Calculated properties

Crystal & Symmetry & Method & Heat of formation [eV atom⁻¹] \\
\hline
Sr₂MnFeO₅ & P4/mmm & r²SCAN & -2.47 \\